Calculated properties

formula, space group, system, functional, average DOS within approximately ±0.2 eV of the Fermi level [states/eV per atom], Fermi velocity averaged over the Fermi surface [10⁵ m/s], strain energy [meV atom⁻¹], average of the two in-plane principal stresses (tension taken as positive) [GPa]
HfTiZnIn, #99, "(001) biaxial strain, ε = +2.4%", MS-B86bl, 0.928, 2.579, 5.397, 2.032